{"compound": "AlN(0001), with NH2 on three in four of the top Al atoms and NH3 on the rest, carrying the product of Mo(cht)(CO)3 → Mo(cht)(CO)2* + CO", "system": "reaction Mo(cht)(CO)2* + H2 → MoH(CO)2(cht·H)* (and then MoC9H10O2 leaves to the gas), 1.00 nm² supercell, gas pressure 10 Pa", "method": "transition-state theory on r2SCAN+rVV10", "remark": "not checked against measurements; the polar slab has an unscreened field", "log10(A / s⁻¹) for the reaction from the adsorbed state at 250 °C": 11.0, "log10(k/s⁻¹) from the adsorbed state at 250 °C": -3.6}